First-principles data

When Al₂As₂BiIn₂Sb (Pmm2) (2 + 2 superlattice) is calculated with DFT-PBEsol, the average distance between Bi and its 4 nearest neighbours is 2.767 Å.